First-principles data

According to SevenNet-l3i5 (machine-learned potential), Sr2HfSnO6 (space group P4/mbm) has a formation enthalpy of -2.81 eV per atom.
According to rSCAN, Ni2GaAl2 (space group P3m1) (+3% shear strain between [11-20] and [0001]) has a theoretical band gap of 0.00 eV.